First-principles data

| Formula | Symmetry | System | Theory | Result |
|---|---|---|---|---|
| Ba2MgTeO6 | Fm-3m | - | DFT (r2SCAN) | weighted surface energy γ̄ (Wulff shape) 1.22 J m-2; area fraction of the dominant facet family in the Wulff shape 50 %; flatness of the minimum-surface-energy crystal shape 1; elongation of the Wulff polyhedron 1; sphericity of the Wulff shape 0.97; nanoparticle formation energy (size 5 nm) -2.394 eV per atom |
| (2 1 2) Ti5TaAlSnO surface | Pmn2_1, orthorhombic | - | DFT-PBEsol | E_surf 1.95 J m-2 |
| Ce2Mn2C3 | C2/m | (001) surface, no spin | DFT-PBEsol | E_surf 1.39 J m-2 |
| SrMg2Ga2N4 | P4/m, tetragonal | - | DFT (r2SCAN) | calculated E_gap 2.17 eV |
| scandium(III) telluride | R-3m, rhombohedral | - | hybrid DFT (HSE06) | calculated E_gap 1.13 eV |
| BiCo3C9O9 | P6_3mc, hexagonal | scheme: MBD-FI, parts: molecules | HSE06+TS (on r2SCAN+rVV10's structures) | E_latt (HSE06+TS) 126.8 kJ/mol |
| (0 0 1) Ta20W4AsS3 surface | P4mm, tetragonal | - | DFT (r2SCAN) | E_surf 0.12 J m-2 |
| Cs2BeAlTiO4(AsO4) | Pc, monoclinic | - | hybrid DFT (HSE06) | E_f -2.43 eV per atom |